DFT results

cerium substituted on the hafnium site at the 180° domain wall on (010) in ferroelectric Pca2_1 Hf0.5Zr0.5O2, tetragonal distortion pattern retained, polar layers in registry, alternating (001) cation planes, q = 0, defect at fractional coordinates (0, 0, 0) of the nonpolar parent, 53 Å² of wall per defect | r2SCAN on r2SCAN+rVV10 geometries (remark: not checked against measurements) | absolute domain-to-domain energy difference of the defect: 0.000 eV
amorphous In-Zn mixed oxide with a molar In-to-Zn ratio of 1:5, O atom (bonded to 4 Zn; 3.13 Å from the defect) at an O vacancy with one H 2.3 Å away (charge -1; as H on metal; the missing O was bonded to 1 In and 4 Zn; the metals nearest to the vacant site are Zn at 1.5 Å, Zn at 1.7 Å, Zn at 2.0 Å, Zn at 2.4 Å and In at 2.4 Å) | LAK on r2SCAN geometries (remark: such values missed their lab check; a learned potential made the glass; it may ionize in a larger cell; metals trap two of the electrons, and in HSE06 such forms are almost never as stable as charge +1) | ¹⁷O quadrupole coupling C_Q (eQV_zz/h): 2.81 MHz
gallium nitride (GaN), interstitial sodium, q = +1, defect density 1×10²⁰ cm⁻³, without phonon-carrier scattering, orientational average | r2SCAN + T-matrix and Boltzmann transport (remark: this method missed its lab check on dopants that give free carriers; the defect's scattering is probably a little low) | lattice thermal conductivity reduction at 300 K: 40 % | additional thermal resistivity at 300 K: 2.8 m K/kW
ferroelectric orthorhombic hafnium oxide, indium substitutional on hafnium, charge +1, spin 1, about C1 symmetry, nucleus: O with 3 Hf at 2.06 to 2.15 Å, 2.73 Å from the atom with the most spin | r2SCAN on HSE06 geometries (remark: a lower, rearranged state exists; the electron may be partly the host's own) | electric quadrupole interaction constant eQV_zz/h of O-17: 0.89 MHz | Voronoi spin population of the atom: 0.062 electrons
fluorinated α-Al2O3(0001), with 10.2 F per nm², ligand transfer F* + GeCl4 → Cl* + GeFCl3, which hands Cl to a top Al atom (originally bonded to 2 O and 2 F), 1.37 nm² cell | r2SCAN+rVV10 (remark: the starting site has a lower form) | transition-state Bader charge of the reacting Al atom: 2.58 e | transition-state Bader charge of the reacting F atom: -0.83 e | transition-state Bader charge of the reacting Ge atom: 2.04 e | transition-state Bader charge of the reacting Cl atom: -0.71 e
amorphous 2:1:2 indium-gallium-zinc oxide, O atom (bonded to 2 In, 1 Ga and 1 Zn; 3.25 Å from the defect) at interstitial H (charge -1; as H on metal; nearest metals Zn at 1.6 Å, In at 1.9 Å, Ga at 3.4 Å, Zn at 3.5 Å and Zn at 3.5 Å) | HSE06 on r2SCAN geometries (remark: such values missed their lab check; a learned potential made the glass; usually not the lowest form at this charge) | ¹⁷O quadrupole coupling C_Q (eQV_zz/h): -2.09 MHz
Gd-substituted wurtzite GaN (33.3% cation-site substitution), -3% biaxially strained (0001) film, disorder represented by a single Ga32Gd16N48 SQS, concerted polarization flip through the flat-layered hexagonal structure | GGA-PBEsol (remark: not checked against measurements) | polarization reversal barrier: 406.6 meV per formula unit | E_reversed − E_initial (dopants fixed in place): 4.6 meV per formula unit
dissociation of adsorbed Mo(NH3)P(PF3)2 into adsorbed Mo(NH3)(PF3)2 and P on Mo/N-terminated β-Mo2N(001) | RPBE//rev-vdW-DF2 (remark: only an estimate, as no saddle converged) | forward barrier E_a,fwd, referenced to the adsorbed reactant: 0.56 eV
wurtzite AlN (P63mc), C on N's site next to Ga on Al's site, charge 0, spin 1/2, about C1 symmetry, nucleus: N with 4 Al at 1.89 to 1.91 Å, 3.02 Å from the atom with the most spin | DD-PBE0 on HSE06 geometries | ¹⁴N isotropic hyperfine coupling constant: 4.20 MHz | ¹⁴N anisotropic hyperfine constant b (A∥ = a + 2b): 2.22 MHz | quadrupolar coupling constant C_Q for nitrogen-14: -0.15 MHz | Voronoi spin population of the atom: 0.039 electrons
a shorted capacitor of wurtzite GaN (0001) between NiO2-ended LaNiO3(001) electrodes, 8 cation planes thick, cubic perovskite LaNiO3 strained to fit the film, single domain | LDA on r2SCAN+rVV10 geometries (remark: the same calculation in r2SCAN+rVV10 missed its lab check; an electrode reconstructed; an interface reacted; sensitive to spin; includes any change in the interface's bonding) | Δφ_Bn on switching P from pointing toward the electrode to pointing away from it: 0.05 eV
Zn diffusion along the coincidence-site-lattice interface between Ru(0001) and Ti-terminated TiN(111), periodic interface cell with 16:13 surface cells, 13.9° between the lattices, TiN strain 0.3% × 0.3% | GGA-PBEsol (remark: the same calculation in r2SCAN missed its lab check; an idealized interface) | segregation energy relative to the most stable site in bulk Ru (negative = favourable): -0.60 eV
Sn-doped polar orthorhombic Hf0.5Zr0.5O2 (Pca2₁) with Sn on 6.25% of cation sites, (111)-oriented film, ε = -2% (biaxial), one Hf15Zr15Sn2O64 special quasirandom structure, monodomain, x1 along the long cell axis, x3 along P referenced to fluorite | GGA-PBEsol (remark: not checked against measurements) | C11: 412 GPa | C22: 397 GPa | C33: 374 GPa | C23: 135 GPa | C13: 130 GPa | C12: 173 GPa
wz-GaN:Zn,Zr with 8.33% Zn and 8.33% Zr as percentages of all cation sites, (0001) layer biaxially strained by -2%, one Ga40Zn4Zr4N48 quasirandom cell, no configurational averaging | r2SCAN+rVV10 | average bond distance of Ga to its bonded neighbors: 1.931 Å | average bond distance of Zr to its bonded neighbors: 2.043 Å
clean Mo(110) surface, band of the twist of CH2 bonded to C and Ru (mixed with the rock of CH2 bonded to C and Ru; the lower in wavenumber of 2 such; one mode per cell) at the reacting site after the step Ru(dmbd)(CO)3 → Ru(dmbd)(CO)2* + CO* (dmbd = 2,3-dimethylbutadiene), in-plane cell area of 1.1 nm² | r2SCAN+rVV10 (remark: not checked against measurements; the product may have lower forms) | per-cell infrared absorption intensity for light polarized normal to the surface: 0.5 km/mol
initially bare Ge(100), with buckled dimers (p(2×2)), then modified (added F: 12.5 per nm²), recoil ejection of GeF from the surface, kick along the outward normal to the group GeF as a whole, which has 2 Ge-Ge and 2 Ge-F bonds to the surface and whose Ge lies 1.73 Å below the highest atom, 1.28 nm² cell at 0 K | r2SCAN molecular dynamics (remark: not checked against measurements) | estimated asymptotic outward kinetic energy of GeF for an initial recoil energy of 5.754 eV: 0.31 eV | estimated asymptotic outward kinetic energy of GeF for an initial recoil energy of 7.506 eV: 2.08 eV
As2Se3 glass, reaction As-Se + HCl → As-Cl + H-Se of one molecule with one As-Se bond, at one 2.43 Å bond picked for a low transition state and for a low product, with the attacked As bonded to 3 Se, and the leaving Se to 2 As at an angle of 88° to the bond, before the molecule comes | r2SCAN+rVV10 (remark: a learned potential made the glass) | net charge on the attacked As by Bader partitioning: 0.54 e | AIM charge on the departing selenium atom: -0.36 e